DFT results

At the LDA level, Cu2PS4 (I-42m, tetragonal) (under biaxial strain of +1.2% in the (001) plane) shows an electronic DOS in a window of about ±0.2 eV centered on the Fermi energy of 0.896 states/eV per atom.
At the HSE06 level, InPd2Cu (Fm-3m) shows an electronic DOS in a window of about ±0.2 eV centered on the Fermi energy of 0.325 states/eV per atom and a mean magnitude of the group velocity on the Fermi surface of 10.03 10⁵ m/s.
At the r2SCAN level, HfTaMo2 (P4/mmm, tetragonal) shows an electronic DOS in a window of about ±0.2 eV centered on the Fermi energy of 1.209 states/eV per atom, a mean magnitude of the group velocity on the Fermi surface of 4.644 10⁵ m/s, a direction-averaged Drude plasma frequency of 7.496 eV, a ħω_p,ab of 7.574 eV, a Drude plasma energy ħω_p along the c axis of 7.338 eV and an orientation-averaged ρλ product of 5.317 10⁻¹⁶ Ω m².
According to LDA, ordered Zr0.5Ti0.5SeTe (P3m1, trigonal) has an electronic DOS in a window of about ±0.2 eV centered on the Fermi energy of 0.349 states/eV per atom.
At the HISS+SOC level, CaScNi2Al4 (Amm2, orthorhombic) shows an electronic DOS in a window of about ±0.2 eV centered on the Fermi energy of 0.365 states/eV per atom.
At the PBEsol level, YCo2Ge2 (I4/mmm) (+1.5% biaxial strain in the (001) plane) shows an electronic DOS in a window of about ±0.2 eV centered on the Fermi energy of 0.785 states/eV per atom, an elastic strain energy of 4.317 meV/atom and a mean in-plane stress (negative in compression) of 2.885 GPa.
At the SCAN+rVV10 level, Cr3N2 (R-3m, rhombohedral) (under uniaxial strain of -2.4% in the [1-100] direction) shows an electronic DOS in a window of about ±0.2 eV centered on the Fermi energy of 0.691 states/eV per atom, an elastic strain energy of 7.612 meV/atom and a longitudinal stress in uniaxial tension (+) or compression (−) of -11.99 GPa.
According to HSE06, LuTi2InC (P4/mmm, tetragonal) has an electronic DOS in a window of about ±0.2 eV centered on the Fermi energy of 0.500 states/eV per atom, a Voigt–Reuss–Hill shear modulus of 98.48 GPa, an E_VRH of 236.8 GPa, a C11 of 286.2 GPa, a C12 of 88.40 GPa and a C13 of 41.11 GPa.
According to PBEsol, ordered Ta0.5Nb0.5Mn (P4/mmm, tetragonal) has an electronic DOS in a window of about ±0.2 eV centered on the Fermi energy of 0.305 states/eV per atom, a mean magnitude of the group velocity on the Fermi surface of 4.623 10⁵ m/s, a Voigt–Reuss–Hill shear modulus of 107.5 GPa, an E_VRH of 281.9 GPa, a C11 of 483.0 GPa and a C12 of 131.7 GPa.
According to LDA, ScRu2P2 (I4/mmm, tetragonal) has an electronic DOS in a window of about ±0.2 eV centered on the Fermi energy of 0.403 states/eV per atom.
According to r2SCAN, Ba3MgO (Pm-3m) (+2% biaxial strain in the (001) plane, other dimensions held) has an electronic DOS in a window of about ±0.2 eV centered on the Fermi energy of 0.915 states/eV per atom, an elastic strain energy of 4.886 meV/atom and a mean in-plane stress (negative in compression) of 1.053 GPa.
According to v2-sregTM, RuPt2Al4 (R-3m, rhombohedral) (under uniaxial strain of +1% in the [0001] direction) has an electronic DOS in a window of about ±0.2 eV centered on the Fermi energy of 0.261 states/eV per atom.